SmNiGa2 (Cmmm, no. 65)
functional: r2SCAN
V/N: 18.4 A^3/atom

CuPS3 (P42/mnm)
functional: r2SCAN
V/N: 26.2 A^3/atom

AcTe (Pm-3m, no. 221)
functional: PBE
V/N: 33.7 A^3/atom

GeSi9C10 (Cm, no. 8)
functional: r2SCAN
formation energy from the elements: -0.23 eV atom⁻¹

Hg2Mo2O7 (P2/c, no. 13)
functional: r2SCAN
net spin moment: 0.00 μB/atom

Sc2MgZrAs4 (Cmmm), interstitial H
functional: r2SCAN
binding energy (BE) of one additional H atom: -1.06 eV
relaxation volume Ω_rel of an interstitial hydrogen atom: 2.2 Å³
net cell magnetic moment change ΔM for one added H atom: 0.00 Bohr magnetons

HoThAl4 (P6/mmm, no. 191)
functional: r2SCAN
V/N: 21.6 A^3/atom

TlCuBrCl2 (I4/mcm, no. 140)
functional: r2SCAN+rVV10
formation energy from the elements: -0.86 eV atom⁻¹

LaCuSi (P63/mmc), (10-12) surface
functional: r2SCAN
work function: 3.33 eV

CsBS2 (C2/c, no. 15)
functional: r2SCAN+rVV10
formation energy from the elements: -1.03 eV atom⁻¹

aluminum-doped 4H-SiC with a doping concentration of 10^20.5 cm⁻³, annealed at 1675 °C after growth at 2200 °C, an anion share of 1 and a hydrogen pressure of 10^−4 bar
functional: r2SCAN
remark: hydrogen from H2 or its compound with the anion, whichever gives it the lower chemical potential
log10 of the free hole concentration p in cm⁻³: 20.50
log10 of the solubility limit in cm⁻³: 20.65
supersaturation Δμ: -0.153 eV

ThNi2Ge2 (I4/mmm, no. 139)
functional: r2SCAN
computed band gap: 0.00 eV

CdSO4 (I-42m)
functional: r2SCAN
net spin moment: 0.00 μB/atom

(110)-oriented Ca3AuN surface (Pm-3m, no. 221)
functional: PBE
surface energy σ: 0.70 J/m^2

Si:Ga ([Ga] = 10^19.5 cm⁻³) grown at 1100 °C
functional: r2SCAN
log10 of the free hole concentration p in cm⁻³: 19.50
log10 of the solubility limit in cm⁻³: 20.39
supersaturation Δμ: -0.399 eV

HfSiO4 (I41/amd), (110) surface
functional: r2SCAN+rVV10
surface energy σ: 1.73 J/m^2